orthorhombic Sn₅Co₆Y₃ (Immm) / GGA-PBE / cell volume per atom: 18.5 Å³/atom
PtNi7Ge7Si (Cm), +0.8% biaxial strain in the (001) plane / r²SCAN / cell volume per atom: 13.6 Å³/atom
cubic InAuRbCsCl₆ (F-43m) / PBE+D3(BJ) / formation energy from the elements: -1.36 eV per atom
orthorhombic HfSrO₃ (Imma), -0.5% [100] uniaxial strain / PET-MAD-S 1.6 (machine-learned potential) / cell volume per atom: 13.6 Å³/atom